First-principles data

Formula	Symmetry	Functional	Elastic shear modulus [GPa]	Elastic modulus (E) [GPa]	Poisson ratio	Density [g/cc]	Modulus of hydrostatic compression [GPa]	Universal anisotropy index (5G_V/G_R + K_V/K_R − 6)
Ta4GaC2	Cmcm	r2SCAN	113	294	0.30	14.2	250	0.90
CaAs2O6	P-31m	r2SCAN	72.7	185	0.27	4.59	121	1.3
BaPr2PdO5 (barium praseodymium palladium oxide)	P4/mbm	r2SCAN	57.7	151	0.31	7.28	131	0.27
Y-Ni compound Y3Ni4	Immm	r2SCAN	30.2	81.5	0.35	6.33	90.6	0.20